Calculated properties

At the DFT-LDA level, InTe2 [P-3m1, trigonal] (under biaxial strain of +0.5% in the (10-10) plane) shows a volume of 28.8 Å³ per atom.

At the DFT-LDA level, BeHg3S4 [P-43m] (at 2 GPa) shows a volume of 20.8 Å³ per atom.